Calculated properties

Ta2Ge (space group I4/mmm); r2SCAN; E_form -0.18 eV/atom
Rb2SrCdSb2 (space group P-4m2); r²SCAN+D4+SOC; E_form -0.73 eV/atom
Ba1 Cl1 P1 Pb1 (space group Pmm2); LDA (remark: doubtful: it includes the strain energy of another functional's geometry); E_form -1.03 eV/atom
Mg4 Rb1 Sb3 (space group P4/mmm); HSE06; E_form -0.59 eV/atom
MoZrCN (space group P4mm); optB88-vdW; E_form -0.91 eV/atom
S1 Se1 W1 (space group P3m1), P3m1 site ordering, fraction of unlike pairs = 20%; r²SCAN+D3(BJ); E_form -0.79 eV/atom
Hg4STe3 (space group P-43m); WC (remark: doubtful: it includes the strain energy of another functional's geometry); E_form -0.11 eV/atom
O6 Sb1 Sr1 Ta1 (space group P312); LDA (remark: doubtful: it includes the strain energy of another functional's geometry); E_form -2.74 eV/atom